According to GGA-PBEsol, SbAlTe₃ (#11) (remark: without LO-TO splitting) has a highest phonon wavenumber at q = 0 (without LO–TO splitting) of 383 cm-1.